Simulation summary

AgBO2 (silver metaborate) in I-42d, tetragonal, (110)-oriented surface, 14.8 Å thick film / TASK / electron affinity (EA) 3.1 eV
MnCaCsCl6(100) surface in C2, monoclinic, 6.9 Å thick film / HSE12 / electron affinity (EA) 5.7 eV
InAl3Sb4 in Cm, (010) surface, 8.9 Å film / LDA / electron affinity (EA) 4.1 eV
MgY2F8 in C2/m, (110) surface, 11.0 Å film / vdW-DF-cx / electron affinity (EA) 1.1 eV
ordered In0.5Ga0.5S(010) surface in P21/m, monoclinic, 11.0 Å thick film / rVV10 / electron affinity (EA) 3.8 eV
TaLa2N3O(100) surface in Immm, orthorhombic, 4.0 Å thick film / r²SCAN / electron affinity (EA) 1.3 eV
RbMgSb in P4/nmm, (100) surface, 21.8 Å film / LDA / electron affinity (EA) 2.7 eV
BiCuO3, film, in (100) orientation,, approximately 10 Å thick, indexed in the ordered unit cell, with P on the outermost Bi sites / HSE06 (remark: doubtful) / electron affinity (EA) 6.7 eV